Calculated properties

Q: What does HSE06 on r2SCAN geometries give for an In atom (bonded to 5 O at 2.07 to 2.18 Å) in amorphous In-Ga oxide (In:Ga = 3:1) (defect-free, quenched sample 8) (remark: such values missed their lab check, which had only other elements; a learned potential made the glass)?
A: The QCC C_Q for In-115 is -197 MHz.